Computed values

- AlGa6N7 (R3m, no. 160): GFN1-xTB (tight binding) K_0 98 GPa
- AgCdLiS2Se2Si (P1, no. 1): PET-OMAD-S+D3(BJ) (machine-learned potential) K_0 53 GPa
- Cs4HITe (I4mm, no. 107): PBEsol K_0 11 GPa
- CoFe2Ni4 (R3m, no. 160): MEAM (force field) K_0 190 GPa
- AgPb2S4Y (P2/m, no. 10): MACE-MPA-0 (machine-learned potential) K_0 58 GPa
- ScMnRuSi2 (I-4m2): PET-OMat-S (machine-learned potential) K_0 146 GPa
- Al5CrV3 (Imm2, no. 44): PBEsol K_0 132 GPa
- In2MgSc3 (P-3m1, no. 164): PBEsol K_0 68 GPa
- NbSbTi2 (P4/mmm, no. 123): r2SCAN K_0 137 GPa
- HfZr2ZnO (Cmc21): PBEsol K_0 149 GPa
- In2Te5 (C2/m, no. 12): PET-MAD-S 1.6+D3(BJ) (machine-learned potential) K_0 20 GPa
- Zr2TiSnTe8 (P2/m): rVV10 K_0 30 GPa
- Ge2HfTi3 (Fmm2, no. 42): r2SCAN K_0 135 GPa
- AuInMg (F-43m, no. 216): MACE-MPA-0 (machine-learned potential) K_0 52 GPa
- AlNiPt (Pnma, no. 62): HSE06 K_0 199 GPa
- La8GeSe4S3 (R-3m): PET-OMat-S (machine-learned potential) K_0 68 GPa